When a surface Ti atom (bonded to 5 N, and to Cl of the adsorbate; 0.1 Å below the adsorbate-free surface's top heavy atom; one of 3 alike) beside intact adsorbed SiMeCl3 on clean (100)-oriented TiN surface (coverage 0.86 per nm²) is calculated with r²SCAN+rVV10 (remark: at best metastable, as a reacted form is lower), the shortest Ti–N bond is 2.01 Å, the Ti-N bond length (max) is 2.27 Å and the distance from surface Ti to the bonded Cl atom of the adsorbate is 2.52 Å.